| Formula | Method | Remark | d(N_ads–Ni_surf), shortest [Å] | d(C_ads–Ni_surf), shortest [Å] | d(Si_ads–Ni_surf), shortest [Å] | Maximum C-N bond length within the adsorbate [Å] | Intramolecular C–C bond length of the adsorbed species [Å] | Length of the Si–N bond in the adsorbed state [Å] |
|---|---|---|---|---|---|---|---|---|
| cyclo[C(CH3)(NCH3)N(CH3)Si] surface species on nickel (111) | rev-vdW-DF2 | a bond is so stretched that an adsorbate may be little more than its pieces; some starts fell apart, so it may be short-lived | 1.94 | 1.99 | 2.15 | 1.48 | 1.52 | 1.73 |